Compound & Symmetry & Functional & Elastic constant C44 [GPa] & Poisson's ratio (Hill average) & Longitudinal speed of sound in a polycrystal [km/s] & Transverse speed of sound in a polycrystal [km/s] & Elastic Debye temperature [K] \\
\hline
CaLiGe & P63/mmc & PET-OMat-S (machine-learned potential) & 21.20 & 0.206 & 4.728 & 2.878 & 338.8 \\
NaGaPH & P6$_3$mc & SevenNet-l3i5 (machine-learned potential) & 16.52 & 0.271 & 5.011 & 2.808 & 358.5 \\
CaAl$_2$ZrO$_6$ & R3 & MACE-MPA-0+D3(BJ) (machine-learned potential) & 87.59 & 0.244 & 7.861 & 4.577 & 696.6 \\
K$_2$CaCl$_4$ & I4/mmm & PET-MAD-S 1.6+D3(BJ) (machine-learned potential) & 7.01 & 0.295 & 4.309 & 2.323 & 244.9 \\
Co3Ni5Si4 & P3m1 & SevenNet-l3i5 (machine-learned potential) & 47.16 & 0.394 & 6.279 & 2.623 & 398.5 \\
W3MoMn8 & P3m1 & MACE-MPA-0 (machine-learned potential) & 90.92 & 0.315 & 5.355 & 2.784 & 399.0 \\
Co$_6$In$_2$SnSb & P$\bar{6}$m2 & PET-OMat-S (machine-learned potential) & 42.74 & 0.341 & 4.522 & 2.221 & 296.2 \\
TiFeCoGa & F$\bar{4}$3m & DFT-PBEsol & 133.7 & 0.258 & 6.817 & 3.892 & 566.3 \\